DFT results

RPA@r²SCAN gives AuAlSnS4 (space group I-4, no. 82) a formation energy per atom of -0.69 eV atom⁻¹.

LDA gives SrH2S2 (space group P-3m1, no. 164) a volume per atom of 19.8 Å^3/atom.